Simulation summary

[r²SCAN+U+rVV10] Cu₄WO₅ (space group P4/nmm): D_calc = 6.05 g/cc, energy above the convex hull of competing phases = 158 meV/atom
[HSE06 hybrid DFT] Ca₅Cu₂Ga₂As₄S₂ (space group R3m): theoretical VBM–CBM gap = 0.44 eV
[r²SCANh] Cu₁₆HgIn₈Al₈S₃₁ (space group P1): theoretical VBM–CBM gap = 1.18 eV
[r2SCAN meta-GGA] niobium digermanide (space group Cmcm): magnetic moment = 0.00 μB/atom
[r2SCAN meta-GGA] BaMgPF (space group P4/nmm): ΔE_f = -2.31 eV atom⁻¹
[r²SCAN+rVV10] BiReO5 (space group P-1): ΔE_f = -1.62 eV atom⁻¹
[r2SCAN meta-GGA] Cs₂BaSiO₄ (space group P2₁/c): shear modulus of elasticity = 11 GPa, elastic modulus = 30 GPa
[HSE06 hybrid DFT] Ca₃(BO₃)P (space group P6₃/mmc): theoretical VBM–CBM gap = 3.30 eV
[HSE06 hybrid DFT] SiCH₂ (space group P3m1): theoretical min. direct gap = 6.26 eV
[HSE06 hybrid DFT] KCuZrSe₃ (space group Cmcm): ΔE_f = -1.30 eV atom⁻¹
[HSE06 hybrid DFT] CsGeSe₂ (space group C2/m): theoretical VBM–CBM gap = 2.14 eV
[r2SCAN meta-GGA] K₂InGaSeS₃ (space group C2/c), (112̄) slab: surface energy per unit area = 0.38 J m⁻²
[r2SCAN meta-GGA] Ca₂LaHf₆N₉ (space group P3̄1m): specific surface energy of the easiest face in its most favourable termination = 1.36 J m⁻²
[r²SCAN+rVV10] CsLi₃Ba₄Sb₃ (space group P6̄m2): ΔE_f = -0.90 eV atom⁻¹
[r2SCAN meta-GGA] Ca2BiTaO6 (space group R3), (10-14) surface: surface energy per unit area = 0.99 J m⁻²
[r2SCAN meta-GGA] RaTcO3 (space group P63/mmc): maximum local magnetic moment = 1.44 Bohr magnetons, magnetisation μ_0M = 0.00 T, energy gain of the FM state over the most stable alternative spin configuration = -273 meV per magnetic atom